- hexagonal La2O3 (P-3m1), Ta interstitial (Ta_i), in the lowest form on its migration path: r2SCAN meta-GGA (remark: a rival form or path lies close; not checked against measurements) relaxation volume (charge +2, Fermi level at the valence band top) 17.8 Å³, relaxation volume (charge +2, Fermi level at the conduction band bottom) 18.4 Å³